Computed values

compound  symmetry  system  theory  remark  solute–vacancy binding enthalpy at 0 K (positive when the pair is bound) [eV]
cubic ZrC (zirconium(IV) carbide)  No. 225  vacancy-mediated migration of indium, on Zr's site, paired with a vacancy of Zr  PBEsol on r2SCAN geometries  not checked against measurements  3.27
cubic Os-Al compound OsAl  No. 221  vacancy-mediated migration of zirconium, on Al's site, paired with a vacancy of Al  PBEsol on r2SCAN geometries  not checked against measurements; in the lowest pair an atom of Os has filled the Al vacancy and left its own site empty  0.25
ZrB2  P6/mmm  Ir migration by the vacancy mechanism, on Zr's site, paired with a vacancy of Zr  optB86b-vdW on r2SCAN geometries  not checked against measurements; may not be converged with the cell's size  0.74
cubic RuSi (ruthenium monosilicide)  No. 221  vacancy-mediated migration of vanadium, on Ru's site, paired with a vacancy of Ru  RPBE on r2SCAN geometries  not checked against measurements  -0.05
hexagonal NbSi2 (niobium disilicide)  No. 180  vacancy-mediated migration of iridium, on Nb's site, paired with a vacancy of Nb  optB86b-vdW on r2SCAN geometries  not checked against measurements  0.41
tetragonal NbAl3 (niobium trialuminide)  No. 139  vacancy-mediated migration of tantalum, on Al's site, paired with a vacancy of Al  optB86b-vdW on r2SCAN geometries  not checked against measurements  0.40
hexagonal NbN (niobium(III) nitride)  No. 187  vacancy-mediated migration of bismuth, on N's site, paired with a vacancy of N  RPBE on r2SCAN geometries  not checked against measurements  0.54
Ru2Al3  I4/mmm  Fe migration by the vacancy mechanism, on Al's site, paired with a vacancy of Al  DFT (r2SCAN)  not checked against measurements  0.07
hexagonal HfB2 (hafnium diboride)  No. 191  vacancy-mediated migration of manganese, on Hf's site, paired with a vacancy of Hf  optB86b-vdW on r2SCAN geometries  not checked against measurements; may not be converged with the cell's size  -0.07
cubic RuAl (ruthenium monoaluminide)  No. 221  vacancy-mediated migration of lanthanum, starting from La on Ru's site and a vacancy of Ru, whose lowest pair has La moved to Al's site  RPBE on r2SCAN geometries  not checked against measurements; the host rearranges differently round the pair and the lone vacancy  0.77
cubic NiAl (nickel monoaluminide)  No. 221  vacancy-mediated migration of scandium, on Ni's site, paired with a vacancy of Ni  RPBE on r2SCAN geometries  not checked against measurements  0.19
orthorhombic MoN (molybdenum mononitride)  No. 62  vacancy-mediated migration of gallium, on Mo's site, paired with a vacancy of Mo, axes b < c < a  optB86b-vdW on r2SCAN geometries  not checked against measurements; the perfect host can distort, which makes this less sure; a structure wasn't relaxed in its final electronic state  0.60
NbC  Fm-3m  La migration by the vacancy mechanism, on Nb's site, paired with a vacancy of Nb  DFT (r2SCAN)  not checked against measurements; may not be converged with the cell's size; the host rearranges differently round the pair and the lone vacancy; in the lowest pair an atom of C has filled the Nb vacancy and left its own site empty  0.39
W2C  P-31m  Ge migration by the vacancy mechanism, on W's site, paired with a vacancy of W  RPBE on r2SCAN geometries  not checked against measurements  1.33
orthorhombic TiSi2 (titanium disilicide)  No. 63  vacancy-mediated migration of niobium, on Ti's site, paired with a vacancy of Ti, axes a < c < b  PBEsol on r2SCAN geometries  not checked against measurements  0.14
cubic TiN (titanium(III) nitride)  No. 225  vacancy-mediated migration of gallium, on N's site, paired with a vacancy of N  DFT (r2SCAN)  not checked against measurements  0.12
Ni2Al3  P-3m1  Na migration by the vacancy mechanism, on Al's site, paired with a vacancy of Al  optB86b-vdW on r2SCAN geometries  not checked against measurements; the host rearranges differently round the pair and the lone vacancy  1.26
hexagonal V2AlC (vanadium aluminium carbide)  No. 194  vacancy-mediated migration of manganese, on Al's site, paired with a vacancy of Al  PBEsol on r2SCAN geometries  not checked against measurements  -0.06
hexagonal TaB2 (tantalum diboride)  No. 191  vacancy-mediated migration of zinc, on Ta's site, paired with a vacancy of Ta  DFT (r2SCAN)  not checked against measurements; the ideal crystal is unstable in this method  0.10
orthorhombic ZrSi2 (zirconium disilicide)  No. 63  vacancy-mediated migration of nickel, on Si's site, paired with a vacancy of Si, axes c < a < b  RPBE on r2SCAN geometries  not checked against measurements  -0.29
cubic CoSi2 (cobalt disilicide)  No. 225  vacancy-mediated migration of antimony, on Si's site, paired with a vacancy of Si  optB86b-vdW on r2SCAN geometries  not checked against measurements  0.36
hexagonal Ti3SiC2 (titanium carbosilicide)  No. 194  vacancy-mediated migration of zirconium, on Si's site, paired with a vacancy of Si  RPBE on r2SCAN geometries  not checked against measurements  -0.06
MoSi2  I4/mmm  Rh migration by the vacancy mechanism, starting from Rh on Si's site and a vacancy of Si, whose lowest pair has Rh moved to Mo's site  DFT (r2SCAN)  not checked against measurements; may not be converged with the cell's size; the host rearranges differently round the pair and the lone vacancy  1.08
MoC  P-6m2  Pt migration by the vacancy mechanism, on C's site, paired with a vacancy of C  optB86b-vdW on r2SCAN geometries  not checked against measurements; the host rearranges differently round the pair and the lone vacancy  1.06
HfC  Fm-3m  Al migration by the vacancy mechanism, on C's site, paired with a vacancy of C  optB86b-vdW on r2SCAN geometries  not checked against measurements  0.10
cubic Ru-Ti compound RuTi  No. 221  vacancy-mediated migration of rhodium, starting from Rh on Ti's site and a vacancy of Ti, whose lowest pair has Rh moved to Ru's site  RPBE on r2SCAN geometries  not checked against measurements; the host rearranges differently round the pair and the lone vacancy  0.01
Ta2N  P-31m  Ir migration by the vacancy mechanism, on Ta's site, paired with a vacancy of Ta  PBEsol on r2SCAN geometries  not checked against measurements  0.42